Computed values

Ar–Lu pair (neutral atoms, isolated), lowest electronic state found
functional: scalar-relativistic r2SCAN
energy of the highest occupied orbital at an internuclear distance of 1.3 Å: -2.91 eV
energy of the highest occupied orbital at an internuclear distance of 1.4 Å: -2.56 eV
energy of the highest occupied orbital at an internuclear distance of 1.5 Å: -2.38 eV
energy of the highest occupied orbital at an internuclear distance of 1.6 Å: -2.30 eV
energy of the highest occupied orbital at an internuclear distance of 1.8 Å: -2.27 eV
energy of the highest occupied orbital at an internuclear distance of 2 Å: -2.30 eV

B–Hg pair (neutral atoms, isolated), lowest electronic state found
functional: scalar-relativistic r2SCAN
energy of the highest occupied orbital at an internuclear distance of 1.1 Å: -4.55 eV
energy of the highest occupied orbital at an internuclear distance of 1.2 Å: -4.62 eV
energy of the highest occupied orbital at an internuclear distance of 1.3 Å: -4.67 eV
energy of the highest occupied orbital at an internuclear distance of 1.4 Å: -4.69 eV
energy of the highest occupied orbital at an internuclear distance of 1.5 Å: -4.69 eV
energy of the highest occupied orbital at an internuclear distance of 1.6 Å: -4.67 eV